DFT results

At the vdW-DF2 level, a neutral vacancy on the Al sublattice (VAl) (site 1 of 7) in Al7P4As3 (Cm) (42 atoms per supercell) (remark: doubtful: the moment doesn't fit the electron count, so bands are partly filled on this k-mesh) shows a M_tot per cell of 2.898 μB and a maximum atom-resolved spin moment of 0.262 μB.

According to HSE06, a neutral vacancy on the Hf sublattice (VHf) (next to 4 Se and 2 Te) in a sheet of HfSeTe (27 atoms per supercell) has a calculated maximum gap around the Fermi energy of 1.247 eV and a calculated occupied-unoccupied gap of 1.247 eV.

At the HSE06+D3 level, MgMoF6 (C2/m) shows a maximum atom-resolved spin moment of 1.746 μB.

According to WC, a neutral vacancy on the La sublattice (VLa) (site 2 of 2) in La5AlSe8 (I-4) (28 atoms per supercell) has a calculated maximum gap around the Fermi energy of 0.672 eV and a calculated occupied-unoccupied gap of 0.000 eV.

According to r2SCAN+rVV10, Ti-site Mn (MnTi) (site 1 of 3) in Ti4Ni3 (R-3) (1-in-16 replacement) has a D(E) averaged from about 0.4 eV below to about 0.4 eV above E_F of 1.085 states/eV per atom.

According to r2SCAN+SOC, O-site F (FO) (next to 5 Ba and 1 La) in Ba4LaO5 (I4) (1-in-15 replacement) has a D(E) averaged from about 0.4 eV below to about 0.4 eV above E_F of 0.246 states/eV per atom.

At the PBEsol level, a neutral vacancy on the Ta sublattice (v_Ta) in hexagonal Laves phase TaV2 (36-atom supercell, Ta-rich conditions) shows a defect formation energy of 6.20 eV.

According to PET-MAD-S 1.6 (machine-learned potential), BaCa2Zn2Ga2 (R-3m) has an atomic volume of 26.8 Å³ per atom.

According to PBEsol, Pd-site Pt (PtPd) (site 2 of 3) in La2Pd4Al3Si (P-4m2) (1-in-16 replacement) has a D(E) averaged from about 0.4 eV below to about 0.4 eV above E_F of 0.641 states/eV per atom.

At the r²SCAN level, Zr3FeAl3Si2 (P-62m) shows an a-axis length of 6.597 Å and a c-axis length of 3.930 Å.

According to PBEsol, Ca3Zr3Te3S2O16 (P1) (middle pair) has a calculated maximum gap around the Fermi energy of 1.488 eV and a calculated occupied-unoccupied gap of 1.488 eV.

According to PBEsol, Na2ThP2 (P-3m1) (remark: doubtful) has a hole eff. mass (directional harmonic avg.) of 1.105 m₀.

According to PET-OMat-S (machine-learned potential), Ga7CuTe9 (P1) (closely spaced impurity pair) (remark: doubtful: the cells may differ in a second way, such as a distortion that only some of them made, so their differences needn't come from the stated change) has an E_int of the pair (< 0 for attraction) of -1.765 eV.

According to HSE06, CoRuPt2Ni3 (Imm2) (remark: doubtful: the cell isn't fully relaxed) has a calculated VBM–CBM gap of 0.00 eV.

At the r²SCAN level, C-site N (NC) in LaCo3CuC (P6/mmm) (1-in-6 replacement) shows a ΔE_sub of -0.17 eV.

At the HSE06 level, Os2PO5 (I41/amd) shows a D(E) averaged from about 0.4 eV below to about 0.4 eV above E_F of 0.042 states/eV per atom.

At the HSEsol level, MgPdGa (Pnma) shows a calculated VBM–CBM gap of 0.00 eV.

According to r²SCAN, the Zr2NiP2 (11-20) surface (P63/mmc) (3.7-Å-thick slab) has a surface energy of 1.89 J/m^2.

According to HSE06, O-site S (S_O) (site 4 of 4) in Ba2V5O9 (P4/mmm) (1-in-18 replacement) (remark: doubtful: this method may have relaxed the cell to another structure than the given one) has a ΔE_sub of 4.52 eV.

According to LDA, tetragonal BiOCl (P4/nmm) has an effective mass of electrons of 0.36 m₀.

According to MS-B86bl, CaNi2O5 (Cmcm) (remark: not the ground state) has a D(E) averaged from about 0.4 eV below to about 0.4 eV above E_F of 0.291 states/eV per atom, a spin polarization around the Fermi energy of -4.62 % and a maximum atom-resolved spin moment of 1.070 μB.

According to HSE06, BiSb3V4O16 (P2) (remark: doubtful: two programs disagree under PBEsol) has a length of lattice vector b of 12.20 Å.

At the r²SCAN level, BaLaNO (Pca21) shows an E_form of -2.10 eV per atom.

At the r2SCAN+SOC level, the PtZn3 (100) surface (I4/mmm) (5.6-Å-thick slab) shows an E_vac − E_F of 4.52 eV.